DFT results

compound & space group & case & method & remark & thermopower S with 1e+18 carriers/cm³ at 600 K [μV/K] & thermopower S with 1e+19 carriers/cm³ at 600 K [μV/K] & thermopower S with 1e+20 carriers/cm³ at 600 K [μV/K] & thermopower S with 1e+21 carriers/cm³ at 600 K [μV/K] \\
\hline
orthorhombic TcP$_3$ & Pnma, No. 62 & CB electrons & r2SCAN+SOC & The undoped crystal's own electrons and holes change the coefficient by 10 μV/K or more up to 10¹⁹ per cm³ at 600 K and up to 10²⁰ at 900 K, and the second set's often at heavier doping and lower temperature too. Those values hang on the gap, and on giving electrons and holes the same relaxation time. r2SCAN usually makes a gap too narrow. HSE06 gives these bands a gap of 0.90 eV & -154 & -487 & -353 & -173 \\